{"formula": "the gas-phase ion-pair formation e⁻ + BOCl2 → BCl2⁺ + O⁻ + e⁻", "xc": "B2GP-PLYP-D3(BJ)//ωB97X-D3(BJ)", "remark": "not checked against measurements", "thermodynamic energy threshold E_thr at 0 K [eV]": 11.62}
{"formula": "ordered In₀.₁₂₅Al₀.₈₇₅N", "sg": "Cm, No. 8", "case": "point defect B_In, an ordered alloy", "xc": "DD-RSH-CAM", "remark": "a further charge may be stable", "maximum stable charge state [e]": 2, "lowest stable defect charge state [e]": 0.00}
{"formula": "solid In(CH2tBu)2(acac) (CH2tBu has SMILES CC(C)(C)[CH2-])", "case": "molecular crystal, space group P-1, 2 formula units per primitive cell", "xc": "rev-vdW-DF2", "remark": "this method missed its lab check on differences between like compounds; this functional's sublimation energies depend on the pseudopotentials", "electronic sublimation energy (no vibrational corrections) [kJ/mol]": 122.0, "molar enthalpy of sublimation at T = 298 K [kJ/mol]": 117.1, "intermolecular cohesive energy (molecules fixed in their crystal conformation) [kJ/mol]": 132.7, "energy change on relaxing an isolated molecule from its crystal geometry [kJ/mol]": -10.7}
{"formula": "the reaction RuF5* + BH2* → RuF4* + BH2F* on Ru(0001)", "xc": "harmonic transition-state theory on rev-vdW-DF2", "remark": "this method missed its lab check on barriers; a bond is so stretched that an adsorbate may be little more than its pieces; further bonds break past the saddle", "log10 of the reverse rate coefficient in s⁻¹ per surface site at 300 °C, for unit coverages of the reacting species": -3.9}
{"formula": "SiC", "sg": "P6₃mc, No. 186", "case": "H_i at the 90° C-core Shockley partial in the basal plane, 4H polytype, Burgers vector 1/3⟨1-100⟩, line along ⟨11-20⟩, glide plane (0001), core structure: glide set, with the single-period reconstruction, one defect per 12.3 Å of line", "xc": "DFT (r2SCAN)", "remark": "not checked against measurements", "Fermi level above the bulk VBM at which the defect at the core changes between charge states 0 and -1 [eV]": 1.66, "Fermi level above the bulk VBM at which the defect in the bulk changes between charge states +1 and -1 [eV]": 1.35}
{"formula": "amorphous Ga-Zn oxide (Ga:Zn = 1:5)", "case": "O atom (neighbours Ga at 1.81 Å (which has 4 O), Zn at 1.90 Å (4 O), Zn at 1.95 Å (3 O); 2.83 Å from the defect) at an O vacancy (charge +1; the missing O was bonded to 1 Ga and 3 Zn; nearest metals Zn at 1.4 Å, Zn at 2.1 Å, Zn at 2.2 Å, Ga at 2.3 Å and Zn at 3.4 Å)", "xc": "LAK on r²SCAN geometries", "remark": "a learned potential made the glass; this form is never the stable one in HSE06", "integrated s spin density within the atom's PAW sphere [electrons]": 0.004, "on-site p spin magnetisation within the PAW radius [electrons]": 0.043}
{"formula": "HCO adsorbed on the (111) face of iridium after preadsorption of 1.9 C5H4CH3 groups per nm²", "case": "1.61 nm² cell", "xc": "r²SCAN+rVV10//rev-vdW-DF2", "remark": "the same calculation in rev-vdW-DF2 missed its lab check on clean surfaces", "formation energy taking CH₄(g), H₂O(g) and H₂(g) as reference states [eV]": 1.30}
{"formula": "a-HfO₂/a-Al₂O₃ interface with a nearby oxygen vacancy", "case": "1.0 Å into the amorphous Al2O3 from interface 2, at a site bonded to 2 Al + 1 Hf", "xc": "hybrid DFT (HSE06)", "remark": "one site in one model; a metastable level; not converged with the cell's size; a lower structure may be missing; this method missed its lab check", "E(+2/+1) − EV, with EV of amorphous HfO₂ [eV]": 4.18, "E_CBM(a-HfO₂) − ε(+2/+1) [eV]": 1.37, "E(+2/+1) − EV, with EV of amorphous Al₂O₃ [eV]": 3.98, "E_CBM(a-Al₂O₃) − ε(+2/+1) [eV]": 1.46}
{"formula": "clean Cu(111)", "case": "I atom (bonded to C, and to 2 Cu of the surface) of intact adsorbed EtI, coverage 1.14 per nm²", "xc": "r²SCAN ΔSCF on r²SCAN+rVV10 geometries", "remark": "not checked against measurements", "core-level I 3d5/2 binding-energy shift (relative to I bonded to C in gaseous EtI, after adding the adsorbate-free surface's work function) [eV]": -1.00, "initial-state part of the I 3d5/2 shift (relative to I bonded to C in gaseous EtI, after adding the adsorbate-free surface's work function) [eV]": 2.18, "final-state (screening) part of the I 3d5/2 shift (relative to I bonded to C in gaseous EtI, after adding the adsorbate-free surface's work function) [eV]": -3.18}
{"formula": "cubic Sc2O3", "sg": "Ia-3", "case": "Al on Sc's site, in its lowest form at each charge", "xc": "DD-r²SCAN", "remark": "not checked against measurements", "relaxation volume in charge state -1 with the Fermi level at the valence band maximum [Å3]": -5.6, "defect relaxation volume in charge state -1 at EF = E_CBM [Å3]": -6.9}
{"formula": "monoclinic HfO₂", "case": "point defect Fe_Hf, charge +1, spin 5/2, about C1 symmetry, nucleus: O with 1 Fe at 1.80 Å and 2 Hf at 2.15 to 2.19 Å, 1.8 Å from the atom with the most spin", "xc": "r²SCAN on HSE06 geometries", "¹⁷O quadrupolar coupling constant CQ [MHz]": -4.40, "Voronoi spin population of the atom [electrons]": 0.177}
{"formula": "gas-phase dissociation C5Me5H → C10H15 (SMILES [CH2]C1=C(C)C(C)C(C)=C1C) + H", "case": "parent molecule: pentamethylcyclopentadiene", "xc": "PBE0-D3(BJ)//ωB97X-D3(BJ)", "remark": "not checked against measurements", "bond dissociation energy at 0 K [eV]": 3.45}
{"formula": "reaction Ir(EtCp)(cod)* → Ir(cyclo[CCH2CH2CHCHCH2CH2CH])(EtCp)* + H* on Si-terminated IrSi(011) (axes b < a < c)", "case": "cod: 1,5-cyclooctadiene", "xc": "r²SCAN+rVV10//rev-vdW-DF2", "remark": "the same calculation in rev-vdW-DF2 missed its lab check; the barrier may be too low, as DFT didn't follow the whole path; the barrier may be far too high, as the path may not begin at the reactant's lowest pose", "forward activation barrier from the adsorbed reactant [eV]": 0.22, "energy of the activated complex relative to the reactant in the gas phase [eV]": -1.43}
{"formula": "surface step CH₃N(CH)CH₃* + O* → CH₃N(C)CH₃* + OH* on the (110) face of tungsten", "xc": "RPBE//rev-vdW-DF2", "remark": "not checked against measurements", "energy change of the surface reaction, each species adsorbed on its own [eV]": 0.65}
{"formula": "bare TiN(100)", "case": "reaction IMe → C5H8N2* (in which its C bonds to the surface's N; IMe = 1,3-dimethylimidazol-2-ylidene), 1.16 nm² cell, gas at 10 Pa", "xc": "transition-state theory on rev-vdW-DF2//r²SCAN+rVV10", "remark": "this method missed its lab check on sticking probabilities", "log10 of the surface reaction rate constant relative to the adsorbed state, k in s⁻¹, T = 250 °C": 4.5}
{"formula": "interstitial Be in amorphous WN", "case": "relaxed from the largest voids, mean over sites", "xc": "RPBE on r²SCAN geometries", "remark": "not checked against measurements; a learned potential made the glass; the glass settled further at some sites", "solution energy referenced to bulk Be [eV]": -0.57}
{"formula": "reaction MoH2Cp2(g) → Mo(s) + 5 C2H2(g) + H2(g)", "xc": "ωB97M(2) with measured sublimation enthalpies", "remark": "the same calculation in ωB97M-V missed its lab check", "ΔH_rxn(298 K) [eV]": 9.62}
{"formula": "SiF₃-OSi(NH₂)₃ + OH⁻ reaction in water (Si–O cleavage, silicon oxynitride cluster model)", "case": "3 further explicit waters, etchant at 1 mol/L, an alternative to the lowest path found, associative path", "xc": "r²SCAN-D4/SMD//B3LYP-D4", "remark": "this method missed its lab check", "activation free energy at 25 °C (largest rise from the reactants or any earlier minimum) [kJ/mol]": 53.5}
{"formula": "zincblende Si₀.₅Ge₀.₅", "case": "(C_Si–Va_Si) defect complex, an ordered alloy, net spin 1 μB at charge +1 and 0 μB at charge 0", "xc": "HISS", "remark": "the same atoms are lower as another defect; the spin is unsure; may be a broken-symmetry spin state", "total mass-weighted distortion ΔQ (+1/0) [amu^½ Å]": 1.93, "largest shift in atomic position between the relaxed +1 and 0 charge states [Å]": 0.13}
{"formula": "β-Ga₂O₃", "case": "point defect P_Ga, tetrahedral Ga site, charge +2, no free-carrier scattering, 1e20 defects/cm³, axes b < c < a", "xc": "r²SCAN + T-matrix and Boltzmann transport", "remark": "this method missed its lab check on dopants that give free carriers; the defect's scattering is probably a little low", "a-axis phonon thermal conductivity at 300 K [W m⁻¹ K⁻¹]": 12.3, "κL along b at 300 K [W m⁻¹ K⁻¹]": 18.7, "κ_lat normal to the ab plane at 300 K [W m⁻¹ K⁻¹]": 15.9}
{"formula": "bare amorphous InGaZnO4", "case": "reaction AlCl3 → AlCl2* + Cl* (dissociative adsorption), 1.16 nm² cell", "xc": "r²SCAN+rVV10", "remark": "not checked against measurements; one patch of a glass that a learned potential made", "binding energy of the reactant to the surface (negative if bound) [eV]": -3.94, "relative energy of the product (non-interacting reactants taken as zero) [eV]": -4.17}
{"formula": "MoSe₂(bottom)/WSe₂(middle)/MoSe₂(top) trilayer in AbA CaC AcA registry", "case": "sites lettered from the bottom, anions in capitals, strained to a common lattice", "xc": "r²SCAN+rVV10", "remark": "not checked against measurements", "layer 2 contribution to the CBM (layers counted from the bottom) [%]": 0.00, "layer 3 contribution to the CBM (layers counted from the bottom) [%]": 100}
{"formula": "hydroxylated m-ZrO₂(1̄11) (4.5 bridging OH nm⁻²)", "case": "reaction O-Zr(C5H5)(NMe2)2* + H2O → O-Zr(C5H5)(NMe2)(OH)* + HNMe2 (co-reactant's ligand exchange; following O-H* + ZrCp(NMe2)3 → O-Zr(C5H5)(NMe2)2* + HNMe2; the grafted Zr is bonded to two O of the surface), 1.33 nm² cell", "xc": "transition-state theory on ωB97M-V//r²SCAN+rVV10", "remark": "r2SCAN+rVV10 missed its lab check on barriers; a higher saddle may lie on the way; the barrier may be largely the molecule's release from another site", "log10 of the gas-surface reaction rate in s⁻¹ per free site at a reactant gas pressure of 1 Torr and 300 °C": -4.3, "log10 of the gas-surface reaction rate in s⁻¹ per free site at a reactant gas pressure of 1 Torr and 400 °C": -3.4, "log10 of the rate constant in s⁻¹ from the adsorbed state at 100 °C": -10.7, "log10 of the rate constant in s⁻¹ from the adsorbed state at 200 °C": -5.8, "log10 of the rate constant in s⁻¹ from the adsorbed state at 300 °C": -2.6, "log10 of the rate constant in s⁻¹ from the adsorbed state at 400 °C": -0.3}
{"formula": "aqueous Si-N scission with OH⁻ as the etching species (Si(CH₃)₃-NHSiH₃ cluster for SiCN)", "case": "3 further explicit waters, etchant at 1 mol/L, associative path", "xc": "LC-ωPBE-D3(BJ)/SMD//B3LYP-D4", "remark": "this method missed its lab check; ωB97M-V's Si-N barriers are far below those from measured etch rates", "activation free energy at 25 °C (largest rise from the reactants or any earlier minimum) [kJ/mol]": 101.3, "base-10 logarithm of the per-bond Eyring rate in s⁻¹ at 25 °C and an etchant concentration of 1 mol L⁻¹": -5.0}